Simulation summary

Calculations on Mg₃Pd₆Ag₂Au in #12 (+0.8% biaxial strain in the (001) plane) with SevenNet-l3i5 (machine-learned potential) yield a lowest optical phonon at the zone centre (negative if imaginary) of 57.86 cm⁻¹.